First-principles data

1. AuSH (space group #39): r2SCAN+rVV10 shifted to the HSE06 gap long-wavelength index of refraction 2.49, ε∞ 6.20, refractive index n (λ = 589 nm) 2.69, long-wavelength refractive-index anisotropy 0.335, Δn at 589 nm 0.547, direct absorption edge (α = 1 μm⁻¹) 2.60 eV
2. CrRuPt2 (space group #123): DFT-r2SCAN net spin moment 0.41 μB per atom